Computed values

When the (11-20) surface plane of trigonal intermetallic NiCuAl3 [P3m1] (film thickness 6.2 Å) is calculated with PBE, the density of states within about 0.2 eV of the Fermi energy is 0.368 states/eV per atom. We ran PBE on the (11-20) surface plane of rhombohedral MgPbSSe [R3m] (film thickness 6.1 Å) and found that its surface energy per unit area is 0.52 J/m2.